Calculated properties

clean θ-phase TaN(0001) surface with tantalum termination, etch step CHF3(g) → CF (on 3 Ta) + F (on 1 Ta) + F (on 3 Ta) + H (on 1 Ta), where that H hasn't left its own atom, but only leans on the surface (CHF3 breaking its C-F bond), 0.89 nm² surface cell
functional: r²SCAN+rVV10
remark: a structure isn't fully relaxed; the surface is metastable, as it has a lower form
Bader charge of the reacting Ta atom at the transition state: 0.89 e
Bader charge of the reacting C atom at the transition state: 1.65 e
Bader charge of the reacting F atom at the transition state: -0.71 e